compound & space group & case & functional & formation energy from the elements [eV atom⁻¹] & measured \\
\hline
LiLaSb & P4/nmm & - & optB88-vdW & -0.96 & - \\
Zr5Ge2Sb2 & Cmcm & - & r²SCAN & -0.90 & - \\
Nd-Ni-Ru compound Nd2NiRu & P2_1/m & - & r²SCAN & -0.23 & - \\
yttrium nickel tungsten oxide (Y16NiW7O48) & P1 & - & r²SCAN & -3.17 & - \\
monoclinic NiP2 & C2/c & - & r2SCAN+rVV10 & -0.42 & formation enthalpy = -129.3 kJ/mol, or -0.4467 eV/atom (298 K, relative to white phosphorus) \\
promethium copper sulfide (Pm6CuS5) & C2/m & - & r²SCAN & -1.98 & - \\
titanium niobium carbide (TiNb2C2) & C2/c & - & PBEsol & -0.68 & - \\
barium iridium germanide (BaIrGe3) & I4mm & - & r²SCAN & -0.56 & - \\
tungsten aluminum silicide (W2AlSi3) & P4mm & - & r²SCAN & -0.27 & - \\
Hg2GeSe4 & I-4 & - & r²SCAN & -0.29 & - \\
calcium vanadium oxide (CaV2O6) & C2/m & - & HSEsol & -2.74 & formation enthalpy = -2330 kJ/mol (298 K) \\
Ti-In compound Ti3In & P2_1/m & - & r²SCAN & -0.19 & - \\
AgAsO3 & R-3 & - & r²SCAN & -0.98 & - \\
Sc5As2Te & Pnma & - & r2SCAN+rVV10 & -1.12 & - \\
Ca5Sb2Te2 & Cmce & - & r2SCAN+rVV10 & -1.52 & - \\
lithium copper tantalum oxide (LiCuTa2O6) & R3 & - & r²SCAN & -2.59 & - \\
Y5Ge2Sb2 & Cmce & - & r²SCAN & -1.15 & - \\
lanthanum copper silicide (LaCu4Si2) & Cmmm & - & r²SCAN & -0.40 & - \\
yttrium carbide (Y4C7) & P2_1/c & - & r²SCAN & -0.45 & - \\
cobalt zirconium oxide (CoZr2O5) & Cmcm & - & r2SCAN+U & -3.13 & - \\
scandium nickel silicide (Sc2NiSi3) & Amm2 & - & r²SCAN & -0.40 & - \\
lithium magnesium nickel oxide (LiMg24Ni7O32) & P4/mmm & - & r2SCAN+U & -2.62 & - \\
Ba-Pd-Au-Bi compound BaPdAuBi2 & P2_1/m & - & r2SCAN+rVV10 & -0.63 & - \\
fcc Ag & - & - & r²SCAN & 0.00 & - \\
palladium selenide (Pd3Se8) & R-3 & - & r²SCAN & -0.23 & - \\
In4BiTe2 & I41/amd & - & r2SCAN+rVV10 & -0.14 & - \\
HfGe2F8 & C2/m & - & r2SCAN+rVV10 & -3.01 & - \\
cadmium zinc selenide (CdZn2Se3) & Cc & - & r2SCAN+rVV10 & -0.79 & - \\
Zr36Pb12SiO11 & P2/m & spin polarization neglected & r²SCAN & -1.19 & - \\
CuTe2I & P2_1/c & - & r2SCAN+rVV10 & -0.14 & - \\
barium neodymium niobium oxide (Ba2NdNbO6) & C2/m & - & r²SCAN & -3.29 & - \\
praseodymium aluminum silicide (PrAl2Si2) & P-3m1 & - & PBEsol & -0.40 & - \\